ordered Ge0.25Si0.75 (space group Pmn21), -0.75% isotropic strain within the (001) plane | MACE-MPA-0 (machine-learned potential) | lowest Γ-point phonon frequency excluding acoustic modes (imaginary reported as negative) 101.3 cm⁻¹
ReMoS4, sheet, +0.5% uniaxial strain along the shortest lattice vector | MACE-MPA-0 (machine-learned potential) | lowest Γ-point phonon frequency excluding acoustic modes (imaginary reported as negative) 123.2 cm⁻¹